First-principles data

At the r²SCAN+rVV10 level, C14H32CaN10O16 [P-1] shows an average partial charge on calcium by Bader partitioning of 1.68 e, an average partial charge on carbon by Bader partitioning of 1.04 e, an average partial charge on oxygen by Bader partitioning of -1.20 e, an average partial charge on nitrogen by Bader partitioning of -1.12 e and an average partial charge on hydrogen by Bader partitioning of 0.44 e. At the r²SCAN+rVV10 level, PtSe4Sn [P2/m] shows an average partial charge on platinum by Bader partitioning of 0.19 e, an average partial charge on tin by Bader partitioning of 1.34 e and an average partial charge on selenium by Bader partitioning of -0.38 e. According to r²SCAN, Ge3LaNi [I4mm] has a mean Bader basin volume V_Bader of La of 21.3 Å³, a mean Bader basin volume V_Bader of Ni of 14.6 Å³ and a mean Bader basin volume V_Bader of Ge of 19.4 Å³. According to r²SCAN shifted to the HSE06 gap, Ba2MgSi2O7 [P-421m] has a static refractive index n(0) of 1.66, an ion-clamped dielectric constant of 2.76, an optical constant n at 589 nm of 1.68, a long-wavelength birefringence of 0.018, a Δn(589 nm) of 0.019 and an Abbe coefficient of 63. At the r²SCAN+rVV10 level, Ca2ZnSb [Amm2] shows a volume-specific absorption cross-section σ_abs/V of a small sphere in H₂O (400–700 nm) of 15 μm²/μm³ and a volume-specific absorption cross-section σ_abs/V of a small sphere in H₂O (700–1350 nm) of 7.2 μm²/μm³. At the r²SCAN level, CdO6OsPb2 [P2_1/c] shows a bandgap calculated with spin–orbit coupling (SOC) of 0.00 eV. According to r²SCAN+U, AsMn3O8 [P6_3mc] has a bulk resistivity times mean free path along the axis where the product is largest of 62.4 ×10⁻¹⁶ Ω m² and a spin polarisation of the current of 100 %. According to r²SCAN, La3MgPd8 [R3m] has a mean Bader basin volume V_Bader of Mg of 8.4 Å³, a mean Bader basin volume V_Bader of La of 21.0 Å³ and a mean Bader basin volume V_Bader of Pd of 20.1 Å³.